Computed values

compound, system, theory, remark, ¹⁷O quadrupole coupling constant (C_Q) [MHz]
InGaZnO₄ with an amorphous structure, "O atom (bonded to 1 In, 1 Ga and 2 Zn; 3.78 Å from the defect) at interstitial H (charge +1; as a hydroxyl; nearest metals Ga at 2.3 Å, In at 2.6 Å, Ga at 2.6 Å, Zn at 2.7 Å and Ga at 2.9 Å)", HSE06 on r²SCAN geometries, such values missed their lab check; a learned potential made the glass, -2.98